transition-state theory on optB88-vdW//r²SCAN+rVV10 predicts that the reaction Ru(tmm)(CO)3 → Ru(tmm)(CO)2* + CO (Ru(tmm)(CO)3 = tricarbonyl(trimethylenemethane)ruthenium) at a full inhibitor layer of HCOOH (bound by HCOOH + NH2* → CHO2* + NH3; 4.3 per nm²) on a-Si₃N₄ with 4.3 NH₂/nm² and 4.3 NH/nm² (1.16 nm² supercell, gas pressure 10 Pa) (remark: not checked against measurements; its edge-sharing tetrahedra may be unusually reactive; one patch of a glass that a learned potential made; the slab has a lower form; with estimated vibrations) has a Arrhenius activation energy of desorption of the gaseous product (250 °C) of 0.29 eV and a log10 of the rate constant of desorption of the gaseous product in s⁻¹ (250 °C) of 11.4. transition-state theory on r²SCAN+rVV10 predicts that the reaction Co(CO)3(NO) → Co(CO)2(NO)* + CO on methylated amorphous SiO₂ as a model for SiOCH, with 2.8 Si–CH₃ nm⁻² and 1.4 OH nm⁻² (1.45 nm² supercell, gas pressure 10 Pa) (remark: not checked against measurements; one patch of a glass that a learned potential made; the slab may have a lower form) has a Arrhenius activation energy of desorption of the gaseous product (250 °C) of 0.29 eV, a log10 of the prefactor of desorption of the gaseous product in s⁻¹ (250 °C) of 14.7 and a log10 of the rate constant of desorption of the gaseous product in s⁻¹ (250 °C) of 11.9. transition-state theory on rev-vdW-DF2//r²SCAN+rVV10 predicts that the reaction O-H* + Mo(NMe2)4 → O-Mo(NMe2)3* + HNMe2 (Mo(NMe2)4 = tetrakis(dimethylamido)molybdenum) at a full inhibitor layer of bis(dimethylamino)dimethylsilane (bound by SiMe2(NMe2)2 + H* → SiC4H12N* + C2H7N; 1.8 per nm²), less one molecule per cell, on amorphous Al₂O₃ with 7.2 OH per 100 Å² of surface (1.11 nm² supercell, gas pressure 10 Pa) (remark: not checked against measurements; its electronic state is in doubt; one patch of a glass that a learned potential made; the slab has a lower form; with estimated vibrations) has a Arrhenius activation energy of desorption of the gaseous product (250 °C) of 0.71 eV and a log10 of the rate constant of desorption of the gaseous product in s⁻¹ (250 °C) of 12.0. transition-state theory on r²SCAN+rVV10 gives the reaction C5HF6O2* + H2 → Hhfac + H* at a full inhibitor layer of hexafluoroacetylacetone (enol) (bound by Hhfac → C5HO2F6* + ½ H2; 2.7 per nm²) on bare copper(111) (1.48 nm² supercell, gas pressure 10 Pa) (remark: this method missed its lab check on layers' densities and losses) a Arrhenius activation energy of desorption of the gaseous product (250 °C) of 0.88 eV, a log10 of the prefactor of desorption of the gaseous product in s⁻¹ (250 °C) of 17.5 and a log10 of the rate constant of desorption of the gaseous product in s⁻¹ (250 °C) of 9.0. transition-state theory on r²SCAN+rVV10 predicts that the reaction O-H* + HfCp2Me2 → O-Hf(C5H5)2Me* + CH4 (HfCp2Me2 = bis(cyclopentadienyl)dimethylhafnium) on Cu₂O(100) surface bearing 5.6 bridging OH groups per nm², representing the native oxide of copper (1.43 nm² supercell, gas pressure 10 Pa) (remark: not checked against measurements) has a Arrhenius activation energy of desorption of the gaseous product (250 °C) of 0.11 eV, a log10 of the prefactor of desorption of the gaseous product in s⁻¹ (250 °C) of 13.5 and a log10 of the rate constant of desorption of the gaseous product in s⁻¹ (250 °C) of 12.5. transition-state theory on optB88-vdW//r²SCAN+rVV10 gives the reaction O-H* + MoOCl4 → O-MoOCl3* + HCl on NH₂/OH/NH-terminated amorphous Si₂N₂O (1.7, 3.4 and 3.4 groups/nm², respectively) (1.18 nm² supercell, gas pressure 10 Pa) (remark: not checked against measurements; its edge-sharing tetrahedra may be unusually reactive; one patch of a glass that a learned potential made; the adsorbed by-product has given its proton to another atom; the slab has a lower form) a Arrhenius activation energy of desorption of the gaseous product (250 °C) of 0.49 eV and a log10 of the rate constant of desorption of the gaseous product in s⁻¹ (250 °C) of 11.9. transition-state theory on rev-vdW-DF2//r²SCAN+rVV10 gives the reaction [C6H6N]* + HfI4 → I* + [C6H6N]HfI3 at a full inhibitor layer of aniline (bound by aniline + OH* → C6H6N* + H2O; 4.2 per nm²) on amorphous HfO₂ with 6.7 OH per 100 Å² of surface (1.19 nm² supercell, gas pressure 10 Pa) (remark: not checked against measurements; one patch of a glass that a learned potential made; with estimated vibrations) a Arrhenius activation energy of desorption of the gaseous product (250 °C) of 0.69 eV and a log10 of the rate constant of desorption of the gaseous product in s⁻¹ (250 °C) of 13.0. transition-state theory on HSE06-D3(BJ)//r²SCAN+rVV10 predicts that the reaction [C2H5O]* + MoO2Cl2 → Cl* + [C2H5O]MoO2Cl at a full inhibitor layer of ethanol (bound by EtOH + OH* → C2H5O* + H2O; 4.1 per nm²) on amorphous TiO₂ with 4.1 OH per 100 Å² of surface (1.46 nm² supercell, gas pressure 10 Pa) (remark: not checked against measurements; in the adsorbed product the ligand only bridges to the surface; one patch of a glass that a learned potential made; with estimated vibrations) has a Arrhenius activation energy of desorption of the gaseous product (400 °C) of 0.90 eV and a log10 of the rate constant of desorption of the gaseous product in s⁻¹ (400 °C) of 12.3. transition-state theory on r²SCAN+rVV10 gives the reaction C3H9OSi* + H2 → C3H10OSi + H* at a full inhibitor layer of (dimethylamino)trimethylsilane (bound by SiMe3(NMe2) + H* → SiC3H9* + C2H7N; 3.0 per nm²) on hydroxylated m-ZrO₂(1̄11) slab carrying 4.5 bridging OH per nm² (1.33 nm² supercell, gas pressure 10 Pa) (remark: this method missed its lab check on layers' densities and losses) a Arrhenius activation energy of desorption of the gaseous product (250 °C) of 1.00 eV, a log10 of the prefactor of desorption of the gaseous product in s⁻¹ (250 °C) of 18.0 and a log10 of the rate constant of desorption of the gaseous product in s⁻¹ (250 °C) of 8.4. transition-state theory on HSE06-D3(BJ)//r²SCAN+rVV10 gives the reaction Si-H* + RuCp2 → Si-Ru(C5H5)* + CpH (RuCp2 = bis(cyclopentadienyl)ruthenium) on Si(100)-(2×1):H with one H per dimer atom (1.18 nm² supercell, gas pressure 10 Pa) (remark: not checked against measurements) a Arrhenius activation energy of desorption of the gaseous product (250 °C) of 0.63 eV and a log10 of the rate constant of desorption of the gaseous product in s⁻¹ (250 °C) of 12.1. transition-state theory on optB88-vdW//r²SCAN+rVV10 predicts that the reaction O-H* + HfCp2Me2 → O-Hf(C5H5)2Me* + CH4 (HfCp2Me2 = bis(cyclopentadienyl)dimethylhafnium) on amorphous WO₃, OH coverage 4.1 nm⁻² (native WOx model) (1.46 nm² supercell, gas pressure 10 Pa) (remark: not checked against measurements; one patch of a glass that a learned potential made) has a Arrhenius activation energy of desorption of the gaseous product (250 °C) of 0.20 eV and a log10 of the rate constant of desorption of the gaseous product in s⁻¹ (250 °C) of 10.8. transition-state theory on rev-vdW-DF2//r²SCAN+rVV10 gives the reaction OH* + BuSH → SBu* + H2O (BuSH = butanethiol) on non-crystalline RuO₂ skin on Ru(0001) carrying 3.8 OH groups per nm² (native oxide of ruthenium, modelled) (1.57 nm² supercell, gas pressure 10 Pa) (remark: not checked against measurements; its electronic state is in doubt; one patch of a glass that a learned potential made; other bonds change too) a Arrhenius activation energy of desorption of the gaseous product (250 °C) of 0.93 eV and a log10 of the rate constant of desorption of the gaseous product in s⁻¹ (250 °C) of 7.8. transition-state theory on r²SCAN+rVV10 predicts that the reaction Ru(EtCp)2 → C14H17Ru* + H* (by C-H scission, and then H2O leaves to the gas; Ru(EtCp)2 = bis(ethylcyclopentadienyl)ruthenium) at a full inhibitor layer of acetylacetone (enol) (bound by Hacac + OH* → C5H7O2* + H2O; 2.8 per nm²), less one molecule per cell, on OH-covered wurtzite CoO(0001) (5.7 bridging OH/nm²) as a model for the native oxide on Co (1.40 nm² supercell, gas pressure 10 Pa) (remark: not checked against measurements; with estimated vibrations) has a Arrhenius activation energy of desorption of the gaseous product (250 °C) of 0.88 eV, a log10 of the prefactor of desorption of the gaseous product in s⁻¹ (250 °C) of 17.1 and a log10 of the rate constant of desorption of the gaseous product in s⁻¹ (250 °C) of 8.7. transition-state theory on HSE06-D3(BJ)//r²SCAN+rVV10 gives the reaction N-H* + SiMe3(NMe2) → N-SiMe3* + HNMe2 (SiMe3(NMe2) = (dimethylamino)trimethylsilane) on AlN(0001) with 0.75 ML NH₂ + 0.25 ML NH₃ on the surface Al atoms (1.00 nm² supercell, gas pressure 10 Pa) (remark: not checked against measurements; the polar slab has an unscreened field) a Arrhenius activation energy of desorption of the gaseous product (250 °C) of 0.34 eV and a log10 of the rate constant of desorption of the gaseous product in s⁻¹ (250 °C) of 12.4.